DFT results

formula	theory	remark	result
Ti₅₀Zr₅₀ glass (at.%)	r2SCAN meta-GGA	a learned potential made the glass	mass density ρ_m 5.682 g/cm^3; mean coordination number 12.1; average nearest-neighbor bond length 3.053 angstrom; energy of formation from the elements 0.142 eV per atom
amorphous Ge₄₇Te₂₀S₃₃ (at.%)	r2SCAN+rVV10	a learned potential made the glass	mass density ρ_m 4.354 g/cm^3; Young's modulus 28.5 GPa; mean coordination number 2.90; average nearest-neighbor bond length 2.471 angstrom; energy of formation from the elements -0.0922 eV per atom
amorphous Zr39Si27Ti21Ta13	r2SCAN meta-GGA	a learned potential made the glass	mass density ρ_m 6.836 g/cm^3; mean coordination number 12.0; average nearest-neighbor bond length 2.982 angstrom; energy of formation from the elements -0.377 eV per atom
amorphous (ZrO₂)₀.₁(TeO₂)₀.₉	r2SCAN+rVV10	a learned potential made the glass	mass density ρ_m 5.533 g/cm^3; Young's modulus 47.9 GPa; avg. CN of cations 4.33; average nearest-neighbor bond length 1.991 angstrom; energy of formation from the elements -1.34 eV per atom
amorphous (SnO₂)₀.₆₁₅(ZnO)₀.₂₈₆(Ga₂O₃)₀.₀₆(In₂O₃)₀.₀₃₈	r2SCAN meta-GGA	a learned potential made the glass	DC dielectric constant 14.0
Ti₅₇Fe₃₀Ta₁₃ glass (at.%)	r2SCAN meta-GGA	a learned potential made the glass	mass density ρ_m 7.314 g/cm^3; mean coordination number 12.6; average nearest-neighbor bond length 2.820 angstrom; energy of formation from the elements 0.0665 eV per atom
amorphous Ge₂₁Te₁₈S₆₁ (at.%)	r2SCAN meta-GGA	a learned potential made the glass	DC dielectric constant 8.66
amorphous B₇₅H₂₅ (mass density 2.187 g cm⁻³)	r2SCAN+rVV10	a learned potential made the glass	Young's modulus 286 GPa; mean coordination number 6.19; average nearest-neighbor bond length 1.755 angstrom; energy of formation from the elements 0.147 eV per atom; scalar pressure 15 GPa